Simulation summary

We ran DFT (LDA) on the (101) tetragonal Al2ZnTi3 surface in P4/mmm, No. 123 (10.8 Å film) (remark: doubtful: it includes the strain energy of another functional's geometry) and found that its surface energy γ is 2.41 J/m^2.
When the (10-11) rhombohedral Zr2Sc3N4 surface in R-3m, No. 166 (11.0 Å film) is calculated with HISS, the density of electronic states g(E) within roughly 0.2 eV on either side of the Fermi level is 0.369 states/eV per atom.